Calculated properties

We ran PBEsol on Ta2VCo2Mo (C2/m) and found that its volume is 13.9 Å³/atom.

When Sn7Si (R3m) (+0.75% biaxial strain in the (11-20) plane) is calculated with r2SCAN, the strain normal to the (11-20) plane is -0.445 %.

When BaInFeF6 (P3m1) is calculated with r²SCAN+rVV10, the net moment is 0.56 μB/atom.

When PtAl7 (P2/m) is calculated with MACE-MPA-0 (machine-learned potential), the lowest optical phonon at the zone centre (negative if imaginary) is 53.01 cm⁻¹.